DFT results

r²SCAN run on TaCu2 [I4/mmm] finished: length of lattice vector a = 2.775 Å, cell parameter along the c axis = 10.67 Å, mass per unit volume = 12.46 g/cm^3, average nearest-neighbor distance ⟨dNN⟩ = 2.569 Å
r²SCAN run on Mo4TaW [Cmmm, No. 65], -3% biaxial strain in the (010) plane finished: length of lattice vector a = 4.353 Å, b = 9.756 Å, cell parameter along the c axis = 4.351 Å, mass per unit volume = 13.45 g/cm^3, average nearest-neighbor distance ⟨dNN⟩ = 2.702 Å, d_min(Mo–first shell) = 2.687 Å
r²SCAN run on As3BGa2 [I-4m2, No. 119], -1.5% biaxial strain in the (001) plane finished: length of lattice vector a = 3.717 Å, cell parameter along the c axis = 16.63 Å, mass per unit volume = 5.418 g/cm^3, average nearest-neighbor distance ⟨dNN⟩ = 2.284 Å, d_min(B–first shell) = 2.181 Å, longest B bond length in the first coordination shell = 2.181 Å
r²SCAN run on V2Co3Ni [Cmmm], at 10 GPa finished: length of lattice vector a = 3.536 Å, b = 10.71 Å, cell parameter along the c axis = 3.334 Å, mass per unit volume = 8.871 g/cm^3, average nearest-neighbor distance ⟨dNN⟩ = 2.406 Å, d_min(Ni–first shell) = 2.430 Å